Simulation summary

## HfTaNb2N4 (C2/m), -2% uniaxial strain along [100]
DFT-PBE results
D(E) averaged from about 0.2 eV below to about 0.2 eV above E_F: 0.327 states/eV per atom
energy relative to the unstrained structure: 4.115 meV atom⁻¹
uniaxial stress σ (positive in tension): -5.749 GPa